Ti$_{4}$TaAl$_{5}$(110) surface in #123, 4.0 Å thin film; EAM (force field); γ$_{surf}$ 1.2 J/m2
Ti$_{3}$W$_{2}$Zn in #123; PBEsol; bulk modulus B$_{0}$ 163 GPa